First-principles data

| crystal | case | method | remark | result |
|---|---|---|---|---|
| free-standing (100) slab of antipolar orthorhombic (Pbca) HfO₂ with 5 cation layers | hkl relative to a 10.0 Å × 5.2 Å × 5.0 Å cell, unpassivated | PBEsol on r2SCAN+rVV10 geometries | not checked against measurements; it may have no barrier to the lower form; only metastable | surface energy (mean of both faces) 2.04 J/m²; energy relative to the bulk monoclinic (P21/c) phase 711.8 meV per cation; magnitude of the difference between its faces' vacuum levels 0.19 eV |
| a free-standing (110) film of 8 cation layers cut from monoclinic (P21/c) Hf0.5Zr0.5O2 | Hf and Zr in alternate planes, with 3 × (O added as a peroxide) on each face per 38 Å² cell | r2SCAN on r2SCAN+rVV10 geometries | not checked against measurements | surface energy (mean of both faces, relative to the crystal and free O2 at 0 K) 2.27 J/m²; energy relative to the bulk monoclinic (P21/c) phase and free O2 at 0 K 675.4 meV per cation; energy of the crystal that it was cut from relative to the bulk monoclinic (P21/c) phase 0.3 meV per cation; energy change from the bare film (per O added as a peroxide, taking up O2, negative if favorable) 0.548 eV; magnitude of the difference between its faces' vacuum levels 0.50 eV |
| freestanding (010)-oriented brookite (Pbca) TiO₂ film 6 cation layers thick | HF adsorbed on both surfaces at 2 per 47 Å² each, indexed to lattice parameters 9.2, 5.4 and 5.1 Å | one-shot HSE06 on r2SCAN+rVV10 orbitals and geometries | not checked against measurements | surface energy (mean of both faces, relative to the crystal and free HF at 0 K) -0.04 J/m²; energy change from the bare film (per HF taken up, negative if favorable) -1.389 eV |